Within r2SCAN, DyTiSbO6 (space group P312) (remark: 4f moments left out) is found to have a net spin moment of 0.00 μB per atom.